DFT results

r²SCAN predicts that transport of a substitutional Zn atom with an accompanying vacancy on the Ni sublattice along the Σ3 (112)[1-10] symmetric tilt grain boundary of CsCl-prototype NiAl (remark: not checked against measurements) has a segregation energy relative to the same defect in bulk NiAl (negative = favourable) of -0.43 eV.